{"formula": "tetragonal ScAgSiSe4", "sg": "#82", "xc": "DFT (PBEsol)", "hole mass (harmonic mean over directions) [m_e]": 1.923, "shear modulus (Hill average) [GPa]": 9.29, "Young's modulus (Hill average) [GPa]": 25.47, "elastic constant C11 [GPa]": 45.93, "elastic constant C12 [GPa]": 37.39}
{"formula": "tetragonal ScSi2TaO8", "sg": "#119", "xc": "DFT (PBEsol)", "hole mass (harmonic mean over directions) [m_e]": 2.494, "shear modulus (Hill average) [GPa]": 110.0, "Young's modulus (Hill average) [GPa]": 284.7, "elastic constant C11 [GPa]": 420.4, "elastic constant C12 [GPa]": 79.07}
{"formula": "triclinic Ga3Al2InN6", "sg": "#1", "xc": "r2SCAN meta-GGA", "hole mass (harmonic mean over directions) [m_e]": 0.543, "highest zone-centre vibration of the computed cell [cm⁻¹]": 742.2, "energy of mixing from InGa5N6 and InAl5N6 in the P31m structure [meV/atom]": -1.566}
{"formula": "monoclinic Rh2AlAu3S6", "sg": "#12", "xc": "MGGAC", "hole mass (harmonic mean over directions) [m_e]": 0.929}
{"formula": "orthorhombic Zn2MgSrF8", "sg": "#65", "xc": "GLLB-SC", "remark": "doubtful", "hole mass (harmonic mean over directions) [m_e]": 4.082}
{"formula": "tetragonal CaTl2F4", "sg": "#139", "xc": "DFT (PBEsol)", "hole mass (harmonic mean over directions) [m_e]": 1.855}
{"formula": "trigonal Sn2BaS3", "sg": "#164", "xc": "DFT (PBEsol)", "hole mass (harmonic mean over directions) [m_e]": 0.344}
{"formula": "orthorhombic RuTeSe", "sg": "#31", "xc": "DFT (PBEsol)", "hole mass (harmonic mean over directions) [m_e]": 0.521, "shear modulus (Hill average) [GPa]": 78.25, "Young's modulus (Hill average) [GPa]": 196.5, "Poisson's ratio (Hill average)": 0.255, "longitudinal speed of sound in a polycrystal [km/s]": 5.318}